AM05 predicts that a neutral vacancy on the nitrogen sublattice (VN) in Ba2AuN2 (P-1, #2) (supercell of 30 atoms) has an electronic density of states near the Fermi level (within about 0.4 eV) of 0.498 states/eV per atom. DFT-r2SCAN gives a neutral vacancy on the zinc sublattice (VZn) (5-fold site) in Sr2Pd4Zn3In (P-4m2, #115) (relative to the pure elements, supercell of 30 atoms) an E_f of 1.4 eV. r2SCAN+rVV10 predicts that SnSb2Te4 (R-3m, #166) has an a of 4.332 angstrom and a c-axis length of 42.10 angstrom. As measured, it has a = 4.296, c = 41.546 Å (trigonal, XRD). HISS predicts that a (10-10)-oriented film of Mo2GaC (ca. 8 Å thick, outermost gallium exchanged for aluminum) has a work function Φ of 4.2 eV. DFT-PBEsol predicts that Ta substituting for V in Zr2VFe3 (P63/mmc) (1 in 6) has an electronic density of states near the Fermi level (within about 0.4 eV) of 1.154 states/eV per atom, a spin polarization near EF of -14.63 %, a cell spin magnetic moment of 13.67 Bohr magnetons and a maximum spin magnetic moment on a single atom of 1.147 Bohr magnetons. SevenNet-0 (machine-learned potential) gives a neutral Ir vacancy in Mg2Ir2Al (Immm) (30-atom cell, from the pure elements) an E_f of 1.1 eV. DFT-PBEsol gives W substituting for Cr in C40 CrSi2 (P6222) (1 in 9) an energy of substitution of 0.5 eV. MS1 predicts that the (101) surface of Ag4SnSb (P4/mmm) (13.6 Å film) (remark: doubtful: it includes the strain energy of another functional's geometry) has a surface formation energy of 0.6 J m⁻². DFT-PBEsol gives a beryllium-for-silicon substitution (BeSi) in fluorite-type cobalt disilicide (Fm-3m, #225) (on 1 of 32 sublattice sites) (remark: doubtful) an energy of substitution of 1.2 eV. rMS-RPBEl gives a (100) film of LaIrAl3 (about 9 Å thick, with Ga for the outermost Al) a work function Φ of 3.7 eV. rVV10 gives a sheet of WO2Cl2 (Cc) (2 layers) an EA of 6.0 eV. vdW-DF-C09 predicts that a (001)-oriented film of RuFeIr3 (film thickness ~10 Å, plane indexed on the ordered lattice, Pd replacing the outermost Ir atoms) has a work function Φ of 5.0 eV. optPBE-vdW predicts that an oxygen-for-nitrogen substitution (ON) (site 2 of 6) in Zr4TiNbN6 (P3m1, #156) (on 1 of 24 sublattice sites) (remark: doubtful: it includes the strain energy of another functional's geometry) has an energy of substitution of -1.6 eV. GW (G0W0 from r2SCAN) predicts that a 2D slab of discandium trisulfide (P-3m1, #164) (1L) has a theoretical energy gap of 3.9 eV. When bulk Sc2S3 (Fddd) is measured, the band gap is 2.78 eV. DFT-HSE06 predicts that a (001) film of MoCo2 (about 8 Å thick ({0001} on the underlying hexagonal axes), with Ru for the outermost Co) has a theoretical energy gap of 0.0 eV. PBEsol+DMFT predicts that a platinum-for-manganese substitution (PtMn) in MnGa4 (Im-3m, #229) (on 1 of 8 sublattice sites) has a largest local d moment surviving at long times in the paramagnet of 0.882 Bohr magnetons and a highest instantaneous on-site magnetic moment of the d electrons of 2.060 Bohr magnetons.